Computed values

crystal, symmetry, system, method, result
MnPt₃O₈, C2/m, -1.5% isotropic strain within the (001) plane, PBE, net magnetization 0.3 μ_B/atom
ordered Sn₀.₅Ge₀.₅C, Cm, +0.5% isotropic strain within the (001) plane, optB88-vdW, electron effective mass m* 0.18 m_0
MgZnGe2O6, R3, -, PBE, formation energy from the elements -1.8 eV/atom
AlB₂P₂As, P3m1, "(101̄0) biaxial strain, ε∥ = +3%, ε⊥ = 0", PBEsol, mean NN distance 2.106 Å; shortest center-to-vertex distance in the Al coordination polyhedron 2.387 Å; d_max from Al to its first coordination shell 2.456 Å